bixbyite In2O3 in Ia-3, Tc on In's site, on the In site with 6 O neighbours at a mean 2.18 Å, net spin 2 μB at charge +2 and 3 μB at charge +1, in a metastable form at charge +2
functional: HSE06 + one-dimensional multiphonon theory
remark: other routes probably dominate; depends on where the coupling is taken; such values missed their lab check badly, and real capture can be far faster
σn (direct multiphonon, 300 K, q = +2): 2.3e-17 cm²
σn (direct multiphonon, 150 K, q = +2): 2.2e-17 cm²
σn (direct multiphonon, 450 K, q = +2): 3.1e-17 cm²
electron capture coefficient Cn at room temperature by direct multiphonon capture, initial charge state +2: 5.7e-10 cm³/s
Ea of the electron capture cross section around 300 K, defect initially in charge state +2: 0.02 eV